Computed values

diamond(100)-(2×1), with one H on each dimer atom, after replacing 15.8 H per nm² by F, 1.01 nm² supercell | r²SCAN+rVV10 (remark: from a provisional projection) | mean F-C ICOHP (added F bonded to 1 C) -13.04 eV | mean F-C bond order ICOBI (added F bonded to 1 C) 0.92